Simulation summary

## CdO (Fm-3m), (001) surface, 20.9 Å film
MACE-MPA-0 (machine-learned potential) results
surface energy: 0.51 J/m2
experimental value: CdO (Fm-3m): mean surface energy = 0.5 J/m² (rough surface enthalpy from heat of dissolution of powder, heat of solution calorimetry)

## Fe<sub>2</sub>O<sub>3</sub> (#167), (0001)-oriented surface, film 6.6 angstroms in thickness
LDA results
remark: doubtful: it includes the strain energy of another functional's geometry
surface energy: 1.93 J/m2
experimental value: Fe2O3 (R-3c): mean surface energy = 1.357 J/m²